Q: What does MS0 give for CoPtAg2Al4 (P4mm, No. 99) (remark: doubtful: it includes the strain energy of another functional's geometry)?
A: The formation energy is -0.52 eV/atom.

Task: estimate the PBEsol result for C24H14N2O2Te2 (P21/c, No. 14) (remark: doubtful: it includes the strain energy of another functional's geometry).
Answer: formation energy 0.02 eV/atom

Task: estimate the LDA result for Pb2CdZnSe4 (Pmmm) (remark: doubtful: it includes the strain energy of another functional's geometry).
Answer: formation energy -0.35 eV/atom

Q: What does TPSS give for SnHfReS6 (P3m1) (remark: doubtful: it includes the strain energy of another functional's geometry)?
A: The formation energy is -0.67 eV/atom.

Task: estimate the SevenNet-l3i5 (machine-learned potential) result for CaRhP (P42/mmc, No. 131).
Answer: formation energy -0.52 eV/atom

Q: What does SCAN+rVV10 give for Ga3Al3As4Sb2 (P3m1)?
A: The formation energy is -0.30 eV/atom.

Task: estimate the PBEsol result for Ti2VPtN (P4/mmm, No. 123).
Answer: formation energy -1.15 eV/atom

Task: estimate the MACE-MPA-0 (machine-learned potential) result for Ni6Al5Ga (Cmmm, No. 65).
Answer: formation energy -0.61 eV/atom